Calculated properties

Calculations on an O atom (bonded to 3 In and 1 Zn; 3.16 Å from the defect) at an O vacancy holding two H (charge 0; as two H on metals; the missing O was bonded to 2 In and 2 Zn; nearest metals In at 2.1 Å, Zn at 2.2 Å, Zn at 2.4 Å, In at 2.8 Å and Zn at 3.0 Å) in amorphous In-Zn oxide (In:Zn = 1:2) with r2SCAN (remark: not checked against measurements; a learned potential made the glass; includes a lasting rearrangement of the glass; with the core hole its sign may differ) yield a ΔEB(O 1s, initial state) with respect to the pristine-film O average of 0.55 eV and an initial-state O 1s core-level binding energy shift relative to the same atom in the defect-free structure of -0.11 eV. With r2SCAN+rVV10 on r2SCAN geometries, we obtain for the recoil ejection of H from the surface of Si(111):H (1 H per top Si) + 0.9 HF/nm² (H coordinated to 1 Si of the surface, topmost atom 0.69 Å higher, H kicked straight out along the normal, lateral cell area 1.15 nm², 0 K) (remark: the same calculation in r2SCAN missed its lab check on differences between elements' cohesive energies) a neutral H removal energy at frozen geometry of 3.48 eV. With r2SCAN-D4//ωB97X-D3(BJ), we obtain for the gas-phase dissociative electron attachment e⁻ + ScH(tBu)2 → Sc(tBu)2⁻ + H (remark: not checked against measurements) a thermodynamic energy threshold E_thr at 0 K of 2.48 eV. With r2SCAN, we obtain for Mo at the Ir(111)/β-Si₃N₄(0001) coincidence interface (solute on an Ir site 3.2 Å from the interface, one per 1.60 nm², 25:3 cell match, 30° rotation, Si₃N₄ strain 3.2% and 3.2%) (remark: not checked against measurements; an idealized interface, with no sites tried inside the Si3N4) an E_seg vs. substitutional solute in bulk Ir (E_seg < 0: segregation favored) of -0.28 eV. With PBEsol ΔSCF on r2SCAN+rVV10 geometries, we obtain for a C atom (in C5HF6O2; bonded to O and 2 C; one of 2 alike) of reacted hexafluoroacetylacetone (enol) (split into C5HF6O2 (on Ti) and H (on O)) on bare anatase TiO2(101) (coverage 0.86 per nm²) (remark: not checked against measurements; other products may be lower; less sure, as electrons probably drifted into a level that the hole pulls down) a core-level C 1s binding-energy shift (relative to C bonded to O and 2 C in gaseous Hhfac, a mean over 2 such atoms) of -1.54 eV. Calculations on the (Li_Ga–Mn_Ga) defect complex in GaN (most stable geometry for each charge state) with r2SCAN (remark: not checked against measurements) yield a lowest principal value of the elastic dipole tensor for q = -2, EF = E_VBM (positive = expansive) of -0.1 eV, an intermediate principal double-force moment of the defect (elastic dipole, positive = expansive), charge -2, Fermi level at the top of the valence band of 3.4 eV and a largest elastic dipole eigenvalue at charge -2, Fermi energy at the valence-band maximum (positive if the lattice expands) of 6.9 eV. Calculations on the reaction O-Sn(OMe)3* + NH3 → O-Sn(NH2)(OMe)2* + MeOH (co-reactant's ligand exchange; following O-H* + Sn(OMe)4 → O-Sn(OMe)3* + MeOH; the grafted Sn is bonded to one O and one OH of the surface) on hydroxylated α-cristobalite SiO₂(101) (single silanols, 4.9 OH/nm²) (slab area 1.63 nm² per cell) with HSE06-D3(BJ)//r2SCAN+rVV10 with a ωB97M-V cluster correction (remark: not checked against measurements) yield a reactant adsorption energy (negative if bound) of -1.11 eV, a ΔE_rxn (separated reactants → separated products) of 0.44 eV, an energy of reaction with all products still adsorbed, relative to the isolated reactants of -0.45 eV and an E_des of the gas-phase product of 0.89 eV. With HSE06, we obtain for the Ru_Ga defect in GaAs (most stable geometry for each charge state) (remark: the spin is unsure) a relaxation volume for q = -1, EF at the VBM of -1.8 Å³, a relaxation volume at charge -1, Fermi level at the bottom of the conduction band of -20.6 Å³, a linear strain dependence of the formation energy under in-plane biaxial tension on (001), defect charge -1, Fermi level pinned at the valence band edge of 9 meV/%, a strain derivative of the defect formation energy for uniaxial stress along [110] (tensile strain positive), charge state -1, EF at the VBM, minimum over defect orientations of -18 meV/% and a maximum strain derivative of the defect formation energy over orientations, uniaxial tension along [110], charge state -1, Fermi level at the VBM of 27 meV/%. Calculations on aqueous [Ga(C4H13N3)(H2O)3]³⁺ (octahedral, singlet, ligand bound by 3 amine N; ligand, in any protonation state: diethylenetriamine) with ωB97M-V/SMD//B3LYP-D4 with no outer waters yield a partial charge on Ga from IAO population analysis of 1.28 e, an intrinsic atomic orbital charge on the diethylenetriamine ligand of 0.99 e, an average IAO charge per water ligand of 0.24 e and a net atomic charge of the most positive H from IAO population analysis of 0.454 e. Calculations on the reaction Al(C2H5)3* → Al(C2H5)2* + C2H5* on Al-terminated Al3Ta(110) precovered with 7.2 CH3 per nm² (1.4 nm² cell) with RPBE//rev-vdW-DF2 (remark: the layer has a lower arrangement that the search missed; only an estimate, as no saddle converged) yield a transition-state energy relative to the gas-phase reactant of 3.42 eV. With RPBE//rev-vdW-DF2, we obtain for the reaction CoCp(CO)2(g) + 2 SiH4(g) → CoSi2(s) + CH3CCH(g) + C2H2(g) + 2 CO(g) + 7/2 H2(g) (remark: this method missed its lab check, putting depositions too far uphill) a reaction energy (electronic) of 3.23 eV, a reaction free energy at 200 °C with each gas at 1 bar of 0.03 eV, a reaction free energy at 300 °C with each gas at 1 bar of -0.57 eV and a reaction free energy at 400 °C with each gas at 1 bar of -1.19 eV. With optB88-vdW//rev-vdW-DF2, we obtain for the reaction AlH(CH3)* → Al(CH3)* + H* on Al-terminated NiAl(100) (remark: this method puts whole depositions too far uphill) a ΔE_rxn (species adsorbed separately) of -0.31 eV. With RPBE on r2SCAN geometries, we obtain for cobalt diffusing by the vacancy mechanism in PtAl₂ (Fm3̄m, no. 225) (substitutional on the Al site, paired with an Al vacancy, chemical potentials limited by the elemental phases or spontaneous vacancy formation, competing compounds neglected) (remark: the same calculation in r2SCAN missed its lab check; diffusion in real samples may be far faster) a Q with thermal equilibrium vacancies (Pt-rich limit) of 1.66 eV and a Q with thermal equilibrium vacancies (Al-rich limit) of 2.98 eV. With ωB97M-V//ωB97X-D3(BJ), we obtain for the gas-phase dissociation SbCl2(NEt2)⁺ → SbCl2 + NEt2⁺ (rearranged) (remark: not checked against measurements; the ion is at best metastable) a D(0 K) of -0.50 eV. With DD-r2SCAN, we obtain for N on O's site next to W on Hf's site in HfZrO4 (Pc) (an ordered alloy, in its lowest form at each charge) (remark: not checked against measurements) a V_rel (q = 0) of 1.7 Å³. With harmonic transition-state theory on rev-vdW-DF2, we obtain for *RhCl(CO)₂ → *Rh(CO)₂ + *Cl on Rh(211) predosed with oxygen to 7.5 atoms nm⁻² (cell cross-section 1.07 nm^2) (remark: this method missed its lab check on clean surfaces' barriers; the layer rearranges into a higher form than its reference, and a lower one may exist; the barrier may be too high, as the path starts above the reactants' lowest state; may be too fast, as any rise to the separated fragments isn't counted) a base-10 logarithm of the forward reaction rate constant in s⁻¹ at 200 °C of 10.2, a base-10 logarithm of the forward reaction rate constant in s⁻¹ at 300 °C of 10.8 and a base-10 logarithm of the forward reaction rate constant in s⁻¹ at 400 °C of 11.2. Calculations on the reaction Ge-H* + AlCl3 → Ge-AlCl2* + HCl (ligand exchange on a hydrogen-ended surface) on Ge(100) (2×1) surface with two H per dimer, one on each dimer atom (periodic surface cell, 1.28 nm²) with rev-vdW-DF2//r2SCAN+rVV10 (remark: not checked against measurements) yield an adsorption energy before reaction (negative if bound) of -0.79 eV. With RPBE, we obtain for Zn_Si at the (011) twin boundary of MnP-type NiSi (1 solute atom per 0.66 nm²) (remark: not checked against measurements) a solute-induced change in the work of separation per solute atom in the Rice-Wang model, lowest-energy site on either fracture surface (negative = embrittling) of -0.49 eV. Calculations on decohesion between adjacent (001) planes in ZrAl₃ (I4/mmm, no. 139) (D0₂₃ structure, cleaved between planes 2.14 Å apart, 1 Al per cell outermost on one face and 2 Al per cell on the other) with r2SCAN (remark: r2SCAN probably overstates the clean faces' magnetism) yield a cohesive stress at a rigid separation of 0.15 Å of 9.67 GPa, a cohesive stress at a rigid separation of 0.3 Å of 16.0 GPa, a cohesive stress at a rigid separation of 0.45 Å of 19.5 GPa, a cohesive stress at a rigid separation of 0.6 Å of 21.1 GPa, a cohesive stress at a rigid separation of 0.67 Å of 21.2 GPa and a cohesive stress at a rigid separation of 0.8 Å of 20.8 GPa. Calculations on the Coᵢ defect in rhombohedral Bi₂Te₃ with HSE06 yield a nearest-neighbor Co-Te distance (charge state +2) of 2.58 Å and a nearest-neighbor Co-Te distance (charge state +1) of 2.84 Å. Calculations on the gas-phase reaction BCl₃ + CH₃CH₂OH → BCl₂OCH₂CH₃ + HCl with ωB97X-D3(BJ) yield a distance between the B and Cl atoms of the reacting bond in the first reactant of 1.74 Å, a Mayer's bond order for the reacting boron-chlorine bond in the first-listed reactant of 1.33, a Hirshfeld charge of B in the first reactant of 0.16 e, a r(H-O) for the reacting bond of reactant 2 of 0.96 Å and a Mayer bond order (MBO) of the reactive H–O bond in the second reactant of 0.98. Calculations on a random distribution of silicon vacancies in YSi (Cmcm, no. 63) (6.2 per 100 lattice sites, i.e. 12% of the Si sublattice, ferromagnetic initialization, static lattice, directionally averaged) with PBEsol + Kubo-Greenwood (remark: relaxed without spin) yield a ρ0↑ (↑ = spin parallel to the starting moments) of 270 uOhm cm and a spin-down residual resistivity (spin antiparallel to the initial moments) of 270 uOhm cm. With r2SCAN on HSE06 geometries, we obtain for the (In_Hf–N_O) defect complex in monoclinic HfO₂ (charge +1, spin 1/2, on the O site with 3 Hf at a mean 2.08 Å, about C1 symmetry, nucleus: O with 3 Hf at 2.07 to 2.16 Å, 2.59 Å from the atom with the most spin) a nuclear quadrupole coupling constant of ¹⁷O of 0.66 MHz and a Voronoi spin population of the atom of 0.038 electrons. Calculations on an In atom (bonded to 6 O; 3.98 Å from the defect) at an O vacancy with one H 4.2 Å away (charge -1; as H on metal; the missing O was bonded to 2 In and 2 Ga; the metals nearest to the vacant site are In at 1.6 Å, Zn at 1.8 Å, Ga at 1.9 Å, Ga at 3.1 Å and Ga at 3.6 Å) in amorphous In-Ga-Zn oxide (In:Ga:Zn = 2:3:1) with r2SCAN (remark: such values missed their lab check, which had only other elements; a learned potential made the glass; it may ionize in a larger cell; metals trap two of the electrons, and in HSE06 such forms are almost never as stable as charge +1) yield a ¹¹⁵In C_Q of -243 MHz and an electric field gradient asymmetry parameter of 0.66. With r2SCAN+rVV10, we obtain for Pca2₁ ZrO₂ with an uncompensated oxygen-vacancy concentration of 1.56% of the O sublattice (Zr₃₂O₆₃ cell, energetically most favorable orientation of this phase when held to the polar phase's (001) plane at -2% equibiaxial strain) (remark: not checked against measurements) a shortest axis of the pseudocubic unit cell of 4.960 Å, a length of the middle pseudocubic axis of 5.165 Å and a longest pseudocubic axis of 5.286 Å. Calculations on the dissociation step [Fe(C₂H₄NO₂)(H₂O)₄]⁺ = [Fe(C₂H₄NO₂)(OH)(H₂O)₃] + H⁺ (aqueous) (ligand, in any protonation state: glycinate) with ωB97M-V/SMD//B3LYP-D4 with no outer waters and a literature proton hydration energy (remark: this method missed its lab check; the method's mean absolute error on like measurements is 4.1 log units) yield a pKa value at 25 °C of 8.9 and a standard Gibbs free energy of reaction at 25 °C of 51.0 kJ mol⁻¹. Calculations on substitutional Cu on the Ni site at the coincidence-site-lattice interface between Si-terminated NiSi₂(111) and N-terminated TiN(111) (solute coverage 1 atom per 0.88 nm², 7:12 coincidence cell, 10.9° rotation, TiN strained -2.8% and -2.8%) with RPBE (remark: the same calculation in r2SCAN missed its lab check; an idealized interface, with no sites tried inside the TiN; the conductor would break within itself first; the fracture surfaces are metastable) yield a Δ(2γ_int) per solute atom in the Rice-Wang model, solute on the NiSi₂ fracture surface (negative = embrittling) of -0.50 eV. Calculations on the intermediate in the aqueous oxidation of the Si-H bond of Si(OSiH3)(SiH3)2-H (a cluster model of silicon's native oxide) by H2O2 with HCl (3 further explicit waters, etchant at 1 mol/L, its parts already together, multistep oxidation; at this point: adduct) with B3LYP-D4/C-PCM yield a r(Si–H_leaving) of 1.499 Å. With r2SCAN ΔSCF on r2SCAN+rVV10 geometries, we obtain for a C atom (bonded to 3 H and C; C-C 1.53 Å; one of 2 alike) of intact adsorbed GaEt3 on hydroxyl-covered monoclinic ZrO₂(1̄11) with a bridging OH density of 4.5 × 10¹⁴ cm⁻² (surface coverage 0.75 nm⁻²) (remark: not checked against measurements; a bond of the surface opens) a C 1s binding energy shift relative to C bonded to 3 H and C in gas-phase GaEt3 of -1.28 eV, an initial-state part of the C 1s shift (relative to C bonded to 3 H and C in gaseous GaEt3) of -0.24 eV and a final-state contribution to the C 1s core-level binding-energy shift relative to C bonded to 3 H and C in gas-phase GaEt3 of -1.04 eV. With r2SCAN+rVV10, we obtain for a free-standing (0001) film of 7 cation layers cut from wurtzite (P63mc) GaN (2×2 cell, with 3 × (OH⁻ added on the positive face and H⁺ added on the negative face), doped with 1 Y for Ga per 35 Å² cell, dopants in the outermost cation layer at the polarization's positive face) (remark: not checked against measurements) a layer-resolved mean bond-vector change on doping, cation layer 7 from the positive polar surface of 0.00 Å. Calculations on a surface O atom (bonded to H and 2 La, and to Al of the adsorbate; 0.2 Å above the adsorbate-free surface's top heavy atom) beside the adsorbed product of the step O-AlCl2* + H2O → O-AlCl(OH)* + HCl (earlier: AlCl3 monomer binds at O-H and loses Cl as HCl) on hydroxylated hexagonal La₂O₃(0001) (10.0 OH/nm²) (surface coverage 0.83 nm⁻²) with PBEsol ΔSCF on r2SCAN+rVV10 geometries (remark: its lab check passed, but had no case like this; one of several forms of this termination; the surface is metastable, as it has a lower form; the substrate's O line converged slowly; the product may have lower forms; a little less sure, as it converged slowly) yield a XPS chemical shift of O 1s from the substrate component of 3.37 eV. Calculations on the Siᵢ defect in alpha-Sb₂Te₃ (chemical potentials referenced to the elemental phases) with HSE06 (remark: an unsure finite-size correction; a lower state may be missing; not checked against measurements) yield a charge-state +4 formation energy (EF at the VB maximum) of 1.00 eV.